| crystal | space group | experiment | theory | remark | result |
|---|---|---|---|---|---|
| RbLa2Ti2TaO10 | P21/c | - | r²SCAN | - | Wulff-averaged surface energy 0.59 J m-2; dominant facet family's share of the equilibrium crystal shape (ECS) area 61 %; particle flatness (Wulff model) 3.27; particle elongation (Gibbs–Wulff construction) 1.01; sphericity (Wulff construction) 0.72; formation energy of a 5 nm nanoparticle -3.284 eV atom⁻¹ |
| SnIn2MgSb4 | I-42m | - | r²SCAN+rVV10 | - | Wulff-averaged surface energy 0.60 J m-2; dominant facet family's share of the equilibrium crystal shape (ECS) area 40 %; particle flatness (Wulff model) 1; particle elongation (Gibbs–Wulff construction) 1.01; sphericity (Wulff construction) 0.96; formation energy of a 5 nm nanoparticle -0.034 eV atom⁻¹ |
| Zr3Si3TeSe2 | Cmm2 | - | r²SCAN+rVV10 | - | Wulff-averaged surface energy 0.61 J m-2; dominant facet family's share of the equilibrium crystal shape (ECS) area 71 %; particle flatness (Wulff model) 5.34; particle elongation (Gibbs–Wulff construction) 1; sphericity (Wulff construction) 0.61; formation energy of a 5 nm nanoparticle -0.962 eV atom⁻¹ |
| Zr | R-3m | Zr (α (hcp), P63/mmc): mean surface energy 1.9 J/m² | r²SCAN | - | Wulff-averaged surface energy 1.72 J m-2; dominant facet family's share of the equilibrium crystal shape (ECS) area 21 %; particle flatness (Wulff model) 1; particle elongation (Gibbs–Wulff construction) 1.05; sphericity (Wulff construction) 0.97; formation energy of a 5 nm nanoparticle 0.354 eV atom⁻¹ |
| AuNa2 | I4/mcm | - | r²SCAN+rVV10 | - | Wulff-averaged surface energy 0.49 J m-2; dominant facet family's share of the equilibrium crystal shape (ECS) area 26 %; particle flatness (Wulff model) 1; particle elongation (Gibbs–Wulff construction) 1.05; sphericity (Wulff construction) 0.97; formation energy of a 5 nm nanoparticle -0.142 eV atom⁻¹ |
| Al13Ta2Hf2NaSi | P4/nmm | - | r²SCAN | - | Wulff-averaged surface energy 0.60 J m-2; dominant facet family's share of the equilibrium crystal shape (ECS) area 75 %; particle flatness (Wulff model) 5.68; particle elongation (Gibbs–Wulff construction) 1; sphericity (Wulff construction) 0.58; formation energy of a 5 nm nanoparticle -0.219 eV atom⁻¹ |
| Cd2FeTi2 | I4/mmm | - | r²SCAN | - | Wulff-averaged surface energy 1.17 J m-2; dominant facet family's share of the equilibrium crystal shape (ECS) area 36 %; particle flatness (Wulff model) 1.54; particle elongation (Gibbs–Wulff construction) 1; formation energy of a 5 nm nanoparticle 0.084 eV atom⁻¹ |
| RuBaO4 | I4_1/a | - | r²SCAN | - | Wulff-averaged surface energy 0.46 J m-2; dominant facet family's share of the equilibrium crystal shape (ECS) area 39 %; particle flatness (Wulff model) 1.16; particle elongation (Gibbs–Wulff construction) 1; sphericity (Wulff construction) 0.93; formation energy of a 5 nm nanoparticle -1.743 eV atom⁻¹ |
| InTa7Mo2N10 | P-6m2 | - | r²SCAN+rVV10 | - | Wulff-averaged surface energy 1.83 J m-2; dominant facet family's share of the equilibrium crystal shape (ECS) area 60 %; particle flatness (Wulff model) 2.9; particle elongation (Gibbs–Wulff construction) 1; sphericity (Wulff construction) 0.73; formation energy of a 5 nm nanoparticle -0.946 eV atom⁻¹ |
| Mo2WSc | P4/nmm | - | r²SCAN | - | Wulff-averaged surface energy 1.55 J m-2; dominant facet family's share of the equilibrium crystal shape (ECS) area 58 %; particle flatness (Wulff model) 2.8; particle elongation (Gibbs–Wulff construction) 1; sphericity (Wulff construction) 0.77; formation energy of a 5 nm nanoparticle 0.282 eV atom⁻¹ |
| AlHg2Ti4N2 | R3m | - | r²SCAN | - | Wulff-averaged surface energy 1.18 J m-2; dominant facet family's share of the equilibrium crystal shape (ECS) area 45 %; particle flatness (Wulff model) 1.6; particle elongation (Gibbs–Wulff construction) 1; sphericity (Wulff construction) 0.83; formation energy of a 5 nm nanoparticle -0.900 eV atom⁻¹ |
| V2Ta3AgO13 | C2 | - | r²SCAN+rVV10 | with most of the surface rearranged | Wulff-averaged surface energy 0.83 J m-2; dominant facet family's share of the equilibrium crystal shape (ECS) area 37 % |
| K2ZnN4 | Pbam | - | r²SCAN+rVV10 | - | Wulff-averaged surface energy 0.31 J m-2; dominant facet family's share of the equilibrium crystal shape (ECS) area 35 %; particle flatness (Wulff model) 1.36; particle elongation (Gibbs–Wulff construction) 1.06; sphericity (Wulff construction) 0.86; formation energy of a 5 nm nanoparticle -0.088 eV atom⁻¹ |
| Mn3BaKAs3 | P4/nmm | - | r²SCAN+rVV10 | - | Wulff-averaged surface energy 0.43 J m-2; dominant facet family's share of the equilibrium crystal shape (ECS) area 70 %; particle flatness (Wulff model) 4.6; particle elongation (Gibbs–Wulff construction) 1; sphericity (Wulff construction) 0.63; formation energy of a 5 nm nanoparticle -0.755 eV atom⁻¹ |
| V2SnBr6 | P-1 | - | r²SCAN+rVV10 | - | Wulff-averaged surface energy 0.22 J m-2; dominant facet family's share of the equilibrium crystal shape (ECS) area 42 %; particle flatness (Wulff model) 1.73; particle elongation (Gibbs–Wulff construction) 1.82; formation energy of a 5 nm nanoparticle -0.990 eV atom⁻¹ |
| HfYN | R-3m | - | r²SCAN | - | Wulff-averaged surface energy 1.30 J m-2; particle flatness (Wulff model) 1.24; particle elongation (Gibbs–Wulff construction) 1; sphericity (Wulff construction) 0.89; formation energy of a 5 nm nanoparticle -1.057 eV atom⁻¹ |
| W3TiKSi8N16 | P-6m2 | - | r²SCAN | - | Wulff-averaged surface energy 0.69 J m-2; dominant facet family's share of the equilibrium crystal shape (ECS) area 79 %; particle flatness (Wulff model) 7.87; particle elongation (Gibbs–Wulff construction) 1; sphericity (Wulff construction) 0.50; formation energy of a 5 nm nanoparticle -1.032 eV atom⁻¹ |
| SnGe6As | P-3m1 | - | r²SCAN+rVV10 | - | Wulff-averaged surface energy 0.54 J m-2; dominant facet family's share of the equilibrium crystal shape (ECS) area 64 %; particle flatness (Wulff model) 3.38; particle elongation (Gibbs–Wulff construction) 1; sphericity (Wulff construction) 0.71; formation energy of a 5 nm nanoparticle 0.134 eV atom⁻¹ |
| Ge | C2/m | Ge (Fd-3m): surface energy 1.06 J/m² ({111} implied) | r²SCAN+rVV10 | - | Wulff-averaged surface energy 1.03 J m-2; dominant facet family's share of the equilibrium crystal shape (ECS) area 36 %; particle flatness (Wulff model) 1.33; particle elongation (Gibbs–Wulff construction) 1.03; sphericity (Wulff construction) 0.90; formation energy of a 5 nm nanoparticle 0.244 eV atom⁻¹ |
| ScNdSi | I4/mmm | - | r²SCAN+rVV10 | - | Wulff-averaged surface energy 1.23 J m-2; dominant facet family's share of the equilibrium crystal shape (ECS) area 41 %; particle flatness (Wulff model) 1.37; particle elongation (Gibbs–Wulff construction) 1; sphericity (Wulff construction) 0.91; formation energy of a 5 nm nanoparticle -0.476 eV atom⁻¹ |
| Y7NaC4 | P-6m2 | - | r²SCAN | - | Wulff-averaged surface energy 0.67 J m-2; dominant facet family's share of the equilibrium crystal shape (ECS) area 57 %; particle flatness (Wulff model) 2.76; particle elongation (Gibbs–Wulff construction) 1; sphericity (Wulff construction) 0.76; formation energy of a 5 nm nanoparticle -0.181 eV atom⁻¹ |
| TbScBr3 | Pbam | - | r²SCAN+rVV10 | - | Wulff-averaged surface energy 0.21 J m-2; dominant facet family's share of the equilibrium crystal shape (ECS) area 68 %; particle flatness (Wulff model) 1.02; particle elongation (Gibbs–Wulff construction) 4.5; sphericity (Wulff construction) 0.72; formation energy of a 5 nm nanoparticle -1.618 eV atom⁻¹ |
| BiGd3O6 | R-3 | - | r²SCAN | - | Wulff-averaged surface energy 0.50 J m-2; dominant facet family's share of the equilibrium crystal shape (ECS) area 60 %; particle elongation (Gibbs–Wulff construction) 1 |
| Zn4Co4La7LiNaB4 | I4mm | - | r²SCAN+rVV10 | - | Wulff-averaged surface energy 0.65 J m-2; dominant facet family's share of the equilibrium crystal shape (ECS) area 65 %; particle flatness (Wulff model) 3.88; particle elongation (Gibbs–Wulff construction) 1 |
| Sr3Rh8O16 | Pmm2 | - | r²SCAN | - | Wulff-averaged surface energy 1.02 J m-2; dominant facet family's share of the equilibrium crystal shape (ECS) area 43 %; particle flatness (Wulff model) 2.06; particle elongation (Gibbs–Wulff construction) 1; sphericity (Wulff construction) 0.85; formation energy of a 5 nm nanoparticle -1.315 eV atom⁻¹ |
| HfBaN2 | P4/nmm | - | r²SCAN | - | Wulff-averaged surface energy 0.91 J m-2; dominant facet family's share of the equilibrium crystal shape (ECS) area 47 %; particle flatness (Wulff model) 1.91; particle elongation (Gibbs–Wulff construction) 1; sphericity (Wulff construction) 0.84; formation energy of a 5 nm nanoparticle -1.429 eV atom⁻¹ |
| GaSc6N6 | I4/mmm | - | r²SCAN | - | Wulff-averaged surface energy 0.67 J m-2; dominant facet family's share of the equilibrium crystal shape (ECS) area 64 %; particle flatness (Wulff model) 3.76; particle elongation (Gibbs–Wulff construction) 1; sphericity (Wulff construction) 0.67; formation energy of a 5 nm nanoparticle -1.816 eV atom⁻¹ |
| Bi9Y12CsTe6 | P-31m | - | r²SCAN+rVV10 | - | Wulff-averaged surface energy 0.32 J m-2; dominant facet family's share of the equilibrium crystal shape (ECS) area 60 %; particle flatness (Wulff model) 3.54; particle elongation (Gibbs–Wulff construction) 1; sphericity (Wulff construction) 0.68; formation energy of a 5 nm nanoparticle -1.130 eV atom⁻¹ |
| Ag10Te | I4/mmm | - | r²SCAN+rVV10 | with most of the surface rearranged | Wulff-averaged surface energy 0.38 J m-2; dominant facet family's share of the equilibrium crystal shape (ECS) area 74 %; particle flatness (Wulff model) 5.5; particle elongation (Gibbs–Wulff construction) 1; formation energy of a 5 nm nanoparticle 0.106 eV atom⁻¹ |
| NaC | Immm | - | r²SCAN+rVV10 | - | Wulff-averaged surface energy 0.36 J m-2; dominant facet family's share of the equilibrium crystal shape (ECS) area 66 %; particle flatness (Wulff model) 4.67; particle elongation (Gibbs–Wulff construction) 1.01; sphericity (Wulff construction) 0.64; formation energy of a 5 nm nanoparticle 0.124 eV atom⁻¹ |
| Al7KSi2F30 | R-3m | - | r²SCAN | - | Wulff-averaged surface energy 0.33 J m-2; dominant facet family's share of the equilibrium crystal shape (ECS) area 63 %; particle flatness (Wulff model) 3.03; particle elongation (Gibbs–Wulff construction) 1; sphericity (Wulff construction) 0.72; formation energy of a 5 nm nanoparticle -3.645 eV atom⁻¹ |
| Sc3Pd20Ge6 | Fm-3m | - | r²SCAN | - | Wulff-averaged surface energy 1.24 J m-2; particle flatness (Wulff model) 1; particle elongation (Gibbs–Wulff construction) 1; sphericity (Wulff construction) 0.92; formation energy of a 5 nm nanoparticle -0.454 eV atom⁻¹ |